Task: estimate the HSE06 result for a neutral As vacancy in Ba2GaAsO (P-1) (30-atom cell).
Answer: theoretical widest gap near the Fermi level 0.217 eV, theoretical gap between filled and empty levels 0.032 eV, net spin moment of the cell 1 μB and largest spin moment on one atom 0.083 μB

Task: estimate the LDA result for Ga substituting for Mg (site 3 of 3) in Mg3Cd2Zn3S8 (Pm) (1 in 6) (remark: doubtful: the moment doesn't fit the electron count, so bands are partly filled on this k-mesh).
Answer: theoretical widest gap near the Fermi level 1.284 eV and theoretical gap between filled and empty levels 0.000 eV

Q: What does HSE06 give for K₄NaAt₅ (R-3m, No. 166)?
A: The theoretical widest gap near the Fermi level is 3.725 eV and the theoretical gap between filled and empty levels is 3.725 eV.

Q: What does LC-ωPBE give for neutral v_{O} (site 4 of 5) in vanadium pentoxide (Cc, No. 9) (28-atom cell) (remark: doubtful)?
A: The theoretical widest gap near the Fermi level is 6.500 eV.
Experiment gives undoped V2O5 (Pmmn) a band gap of 2.3 eV.